Computed values

| formula | case | functional | remark | Maxwellian electron-impact ionization rate coefficient at T_e = 2 eV [m³/s] | Maxwellian electron-impact ionization rate coefficient at T_e = 3 eV [m³/s] | Maxwellian electron-impact ionization rate coefficient at T_e = 5 eV [m³/s] | Maxwellian electron-impact ionization rate coefficient at T_e = 10 eV [m³/s] |
|---|---|---|---|---|---|---|---|
| gaseous W(CO)5(thf) | name: pentacarbonyl(tetrahydrofuran)tungsten | binary-encounter-Bethe (BEB) theory on G0W0 levels//ωB97X-D3(BJ) | not checked against measurements | 1.8e-15 | 9.7e-15 | 4.9e-14 | 2.3e-13 |
| gaseous GeH2(NMe2)2 | name: bis(dimethylamino)germane | binary-encounter-Bethe (BEB) theory on G0W0 levels//ωB97X-D3(BJ) | not checked against measurements | 7.3e-16 | 5.1e-15 | 3.1e-14 | 1.5e-13 |
| gaseous InCl(OMe) | name: chloro(methoxo)indium | binary-encounter-Bethe (BEB) theory on G0W0 levels//ωB97X-D3(BJ) | not checked against measurements | 3.7e-16 | 2.9e-15 | 1.8e-14 | 9e-14 |